According to r²SCAN+U, Mg3Cr3O8 in R-3m has a mean Bader effective charge QB of Mg of 1.75 e, a mean Bader effective charge QB of Cr of 1.93 e and a mean Bader effective charge QB of O of -1.38 e.
According to r2SCAN meta-GGA, Fe2Ni9Pd in P4/mmm has a mean Bader effective charge QB of Fe of 0.52 e, a mean Bader effective charge QB of Ni of -0.07 e and a mean Bader effective charge QB of Pd of -0.39 e.
According to r²SCAN+rVV10, C13H21BrN2O in P-1 has a mean Bader effective charge QB of C of 0.19 e, a mean Bader effective charge QB of H of 0.10 e, a mean Bader effective charge QB of O of -1.22 e, a mean Bader effective charge QB of N of -1.33 e and a mean Bader effective charge QB of Br of -0.75 e.
At the r2SCAN meta-GGA level, Y8RuAg2 in C2/m shows a mean Bader effective charge QB of Y of 1.14 e, a mean Bader effective charge QB of Ru of -3.67 e and a mean Bader effective charge QB of Ag of -2.72 e.
At the r²SCAN+rVV10 level, KHg2RhCl8 in P-1 shows a mean Bader effective charge QB of K of 0.89 e, a mean Bader effective charge QB of Hg of 0.92 e, a mean Bader effective charge QB of Rh of 1.02 e and a mean Bader effective charge QB of Cl of -0.47 e.
At the r2SCAN meta-GGA level, CaUP2 in R-3m shows a mean Bader effective charge QB of Ca of 1.45 e, a mean Bader effective charge QB of U of 1.82 e and a mean Bader effective charge QB of P of -1.64 e.
According to r2SCAN meta-GGA, CrFeRu2 in Amm2 has a mean Bader effective charge QB of Cr of 0.68 e, a mean Bader effective charge QB of Fe of 0.23 e and a mean Bader effective charge QB of Ru of -0.46 e.
At the r²SCAN+rVV10 level, SrLaI2Br2 in C2/c shows a mean Bader effective charge QB of Sr of 1.58 e, a mean Bader effective charge QB of La of 1.43 e, a mean Bader effective charge QB of I of -0.72 e and a mean Bader effective charge QB of Br of -0.78 e.
According to r2SCAN meta-GGA, K3Li2ZnF8 in C2/m has a mean Bader effective charge QB of K of 0.90 e, a mean Bader effective charge QB of Li of 0.90 e, a mean Bader effective charge QB of Zn of 1.51 e and a mean Bader effective charge QB of F of -0.75 e.
According to r2SCAN meta-GGA, GdYF6 in P-6 has a mean Bader effective charge QB of Gd of 2.36 e, a mean Bader effective charge QB of Y of 2.42 e and a mean Bader effective charge QB of F of -0.80 e.
According to r2SCAN meta-GGA, CuAg7 in R-3m has a mean Bader effective charge QB of Cu of 0.10 e and a mean Bader effective charge QB of Ag of -0.01 e.
According to r2SCAN meta-GGA, La6Ga2Al in Immm has a mean Bader effective charge QB of La of 0.83 e, a mean Bader effective charge QB of Ga of -1.57 e and a mean Bader effective charge QB of Al of -1.84 e.
According to r²SCAN+rVV10, Ca3SmSb3 in Cc has a mean Bader effective charge QB of Ca of 1.38 e, a mean Bader effective charge QB of Sm of 1.55 e and a mean Bader effective charge QB of Sb of -1.90 e.
At the r2SCAN meta-GGA level, Ba2PdAu4Ge3 in P-4m2 shows a mean Bader effective charge QB of Ba of 1.34 e, a mean Bader effective charge QB of Pd of -0.27 e, a mean Bader effective charge QB of Au of -0.70 e and a mean Bader effective charge QB of Ge of 0.13 e.
At the r²SCAN+U+rVV10 level, AuCrI4 in C2/c shows a mean Bader effective charge QB of Au of 0.01 e, a mean Bader effective charge QB of Cr of 1.23 e and a mean Bader effective charge QB of I of -0.31 e.
According to r2SCAN meta-GGA, MgZrAuIn in Pmmm has a mean Bader effective charge QB of Mg of 1.53 e, a mean Bader effective charge QB of Zr of 1.30 e, a mean Bader effective charge QB of Au of -1.88 e and a mean Bader effective charge QB of In of -0.94 e.
According to r2SCAN meta-GGA, K3HgF7 in Cm has a mean Bader effective charge QB of K of 0.90 e, a mean Bader effective charge QB of Hg of 1.72 e and a mean Bader effective charge QB of F of -0.63 e.
According to r2SCAN meta-GGA, BaMg6Au3 in P21/m has a mean Bader effective charge QB of Ba of 1.21 e, a mean Bader effective charge QB of Mg of 1.32 e and a mean Bader effective charge QB of Au of -3.04 e.
According to r2SCAN meta-GGA, PbFCl-type NdOCl has a mean Bader effective charge QB of Nd of 2.18 e, a mean Bader effective charge QB of O of -1.38 e and a mean Bader effective charge QB of Cl of -0.80 e.
According to r2SCAN meta-GGA, La2Rh2Ag in P4/mbm has a mean Bader effective charge QB of La of 1.38 e, a mean Bader effective charge QB of Rh of -1.11 e and a mean Bader effective charge QB of Ag of -0.55 e.
At the r²SCAN+rVV10 level, CsKIn2Cl4 in P2/m shows a mean Bader effective charge QB of Cs of 0.84 e, a mean Bader effective charge QB of K of 0.86 e, a mean Bader effective charge QB of In of 0.78 e and a mean Bader effective charge QB of Cl of -0.81 e.
According to r²SCAN+rVV10, KCdICl2 in Cmcm has a mean Bader effective charge QB of K of 0.86 e, a mean Bader effective charge QB of Cd of 1.07 e, a mean Bader effective charge QB of I of -0.56 e and a mean Bader effective charge QB of Cl of -0.69 e.
According to r²SCAN+rVV10, TlCaZnBr5 in C2/c has a mean Bader effective charge QB of Tl of 0.73 e, a mean Bader effective charge QB of Ca of 1.56 e, a mean Bader effective charge QB of Zn of 1.04 e and a mean Bader effective charge QB of Br of -0.67 e.
According to r²SCAN+rVV10, C8H12O2 in P-1 has a mean Bader effective charge QB of C of 0.21 e, a mean Bader effective charge QB of H of 0.07 e and a mean Bader effective charge QB of O of -1.24 e.
At the r2SCAN meta-GGA level, Zr3InCN in P-3m1 shows a mean Bader effective charge QB of Zr of 1.69 e, a mean Bader effective charge QB of In of -0.97 e, a mean Bader effective charge QB of C of -2.13 e and a mean Bader effective charge QB of N of -1.98 e.
According to r2SCAN meta-GGA, Ti2Ni2GaBi in I-42d has a mean Bader effective charge QB of Ti of 1.39 e, a mean Bader effective charge QB of Ni of -1.06 e, a mean Bader effective charge QB of Ga of -0.17 e and a mean Bader effective charge QB of Bi of -0.48 e.
At the r2SCAN meta-GGA level, Sc2Pt4ZnSi3 in P-4m2 shows a mean Bader effective charge QB of Sc of 1.70 e, a mean Bader effective charge QB of Pt of -1.69 e, a mean Bader effective charge QB of Zn of 0.44 e and a mean Bader effective charge QB of Si of 0.98 e.
According to r2SCAN meta-GGA, Ti2Pt2SnSi in Pm has a mean Bader effective charge QB of Ti of 1.57 e, a mean Bader effective charge QB of Pt of -1.90 e, a mean Bader effective charge QB of Sn of 0.29 e and a mean Bader effective charge QB of Si of 0.38 e.
According to r²SCAN+rVV10, C6H4PbS2 in P21/c has a mean Bader effective charge QB of Pb of 1.09 e, a mean Bader effective charge QB of C of -0.07 e, a mean Bader effective charge QB of H of 0.06 e and a mean Bader effective charge QB of S of -0.46 e.
At the r2SCAN meta-GGA level, Sc4NiRu2Zn in R-3m shows a mean Bader effective charge QB of Sc of 1.48 e, a mean Bader effective charge QB of Ni of -1.23 e, a mean Bader effective charge QB of Ru of -1.93 e and a mean Bader effective charge QB of Zn of -0.82 e.
According to r²SCAN+rVV10, Fr2Al2Sb3 in C2/m has a mean Bader effective charge QB of Fr of 0.71 e, a mean Bader effective charge QB of Al of 1.55 e and a mean Bader effective charge QB of Sb of -1.51 e.
At the r2SCAN meta-GGA level, RuPt2Al3 in P4/mmm shows a mean Bader effective charge QB of Ru of -2.22 e, a mean Bader effective charge QB of Pt of -2.11 e and a mean Bader effective charge QB of Al of 2.14 e.